crystal	space group	case	functional	remark	result
Mg2CoCu3	R-3m	-	PET-OMat-S (machine-learned potential)	-	atomic volume 14 Å3/atom
ScInS3	P21/m	-	LDA	-	atomic volume 24 Å3/atom
ordered Sn0.4Ge0.6S0.4Se0.6	R3m	-2.25% uniaxial strain along [0001], other dimensions held	r2SCAN	-	mean NN distance 2.664 Å; minimum first-shell coordination distance d_min of Sn 2.687 Å; first-shell Sn bond distance (max.) 3.314 Å
CaY2SnO (calcium yttrium tin oxide)	P4/mmm	-	PBEsol	-	frequency of the lowest Γ-point optical mode (negative values denote imaginary frequencies) 116.4 cm⁻¹
Al3GaN3P	Amm2	-	HSE06	without LO-TO splitting	highest optical phonon frequency at Γ 611 cm⁻¹
YAuSe2 (yttrium gold selenide)	R-3m	-	PBEsol	-	compression modulus 50 GPa
Pd3ZnO6 (palladium zinc oxide)	Cmmm	-	PBEsol	-	compression modulus 201 GPa
intermetallic NiPt	R-3m	+2.25% biaxial strain in the (10-10) plane, other dimensions held	EAM (force field)	-	E_strain 17.73 meV per atom; half-trace of the in-plane stress tensor (compression negative) 9.514 GPa
Hf3Te2Se	R32	-	r2SCAN+SOC	-	atomic volume 22 Å3/atom
Pb3SnO6 (lead tin oxide)	R-3	+1% uniaxial strain along [11-20]	PBEsol	-	frequency of the lowest Γ-point optical mode (negative values denote imaginary frequencies) 68.57 cm⁻¹; relative permittivity εr (electronic contribution, averaged over directions) 7.648; directionally averaged long-wavelength refractive index 2.765
AlCdZnNaSe3S	P1	-	HSE06	-	calculated energy band gap 2.6 eV
Li7TaO6 (lithium tantalum oxide)	R3	-1.2% uniaxial strain along [0001]	PBEsol	-	E_strain 0.605 meV per atom; σ (uniaxial, tension positive) -1.762 GPa
BiIn2SbS2	Cm	-	r2SCAN+D3(BJ)	-	minimum first-shell coordination distance d_min of In 2.558 Å; first-shell In bond distance (max.) 2.857 Å
KLiMgTe2	P3m1	-	r2SCAN	without LO-TO splitting	highest optical phonon frequency at Γ 307 cm⁻¹
intermetallic Ti3FeAl4	P4/mmm	-	HSE06	-	atomic volume 15 Å3/atom
ordered Ba0.25Sr0.25Ca0.5AuZn	C2/m	-	PET-MAD-S 1.6 (machine-learned potential)	-	polycrystalline transverse sound velocity 1.406 km/s; θD^el 162.6 K
ordered Ta0.5Nb0.5C	I4_1/amd	-	HSE06	doubtful: it includes the strain energy of another functional's geometry	ΔEf -0.7 eV/atom
La4Te2Se2H3F	Cm	-	HSE06	-	calculated energy band gap 2.2 eV
Al4InN4As	R3m	-	r2SCAN	-	ΔEf -0.8 eV/atom
intermetallic CrPt2Ni	P4/mmm	-	HSE03	-	magnetization M 1.2 μ_B/atom
ordered In0.25Ga0.75P0.5As0.5	R3m	+3.38% shear strain between [0001] and [1-100]	AM05	doubtful: the gap is so narrow that the bands may be crossed or inverted	calculated minimum direct band gap 0.114 eV
intermetallic Ta5V	P4/mmm	-	r2SCAN	-	density of states within about 0.2 eV of the Fermi energy 1.419 states/eV per atom
ordered NbGe0.75Sn0.25	Pm	-	PBEsol	-	density of states within about 0.2 eV of the Fermi energy 0.637 states/eV per atom
Au5Sn	R32	+1.5% uniaxial strain along [0001], other dimensions held	r2SCAN	doubtful: the k-mesh, or the interpolation on it, may be too coarse	E_strain 2.150 meV per atom; σ (uniaxial, tension positive) 2.476 GPa